First-principles data

rVV10 run on trigonal SnPtSe4 (P-3m1), (0001) biaxial strain, ε = -0.75% finished: lattice constant a = 3.853 Å, c-axis length = 11.27 Å, density ρ = 7.215 g cm⁻³, ⟨dNN⟩ = 2.671 Å, min. Sn–1NN distance = 2.765 Å, longest Sn–X distance (X = first-shell neighbor) = 2.765 Å